DFT results

Task: estimate the r2SCAN result for Al on Hf's site next to Si on Hf's site in HfZrO4 [Pc] (polar orthorhombic phase, Hf and Zr in alternate (001) planes, charge -1).
Answer: QTAIM charge on one O atom 2.8 Å away from the defect center (highest of the 3 different values there) -1.27 e, Zr Bader charge (one atom, 3.0 Å from the defect center) 2.66 e, O Bader charge (one atom, 3.2 Å from the defect center) -1.43 e, O Bader charge (one atom, 3.4 Å from the defect center) -1.40 e, O Bader charge (one atom, 3.5 Å from the defect center) -1.29 e and Zr Bader charge (one atom, 4.3 Å from the defect center) 2.66 e

Task: estimate the r²SCAN+rVV10 result for an N atom (in C6H18N3Si; bonded to 2 C and Si) of reacted SiH(NMe2)3 (split into C6H18N3Si (on Pd) and H (on Pd)) on clean Pd(111) surface (0.95 nm⁻² coverage) (remark: other products may be lower).
Answer: nitrogen–carbon bond length 1.45 Å, nitrogen–silicon bond length 1.73 Å and Δz above the uppermost heavy atom of the adsorbate-free surface 3.4 Å